GaBNP [P3m1], P = 1.5 GPa / rev-vdW-DF2 / change in volume -3.261 %
Sc4AlN5 [C2/m], +3% biaxial strain in the (010) plane, other dimensions held / PET-OMAD-S (machine-learned potential) / energy relative to the unstrained cell 28.51 meV/atom / mean in-plane stress, positive in tension 13.51 GPa
NiPt2P2O10 [P2_1/c] / PBE+U / energy of formation -1.73 eV per atom
ordered In0.5Ga0.25Al0.25As [P3m1] / PET-OMat-S (machine-learned potential) / bulk modulus 54 GPa
Sn3SiSe8 [P-3m1] / GLLB-SC / calculated band gap 0.82 eV
YGaO3 (yttrium gallium oxide) [C2/m] / PBE / mean electron mass 0.39 electron masses
Ga2TeSe [R3m] / PBE+D3 / volume 28.4 Å³ per atom
GeSSe [P3m1] / rev-vdW-DF2 / lowest optical phonon at the zone centre (negative if imaginary) 121.8 cm⁻¹
ordered Hf0.6Zr0.4N [Immm], (100) plane strained biaxially by +2% / r2SCAN / density of states within about 0.2 eV of the Fermi level 0.303 states/eV per atom / mean in-plane stress, positive in tension 10.17 GPa
TiPt2Se6 (titanium platinum selenide) [P-3m1] / PBE+D3(BJ) / energy of formation -0.61 eV per atom
NiPd intermetallic [C2/m] / EAM (force field) / volume 13.1 Å³ per atom
TiMoC2 (titanium molybdenum carbide) [P4/mmm] / r2SCAN / elastic Debye temperature 863.1 K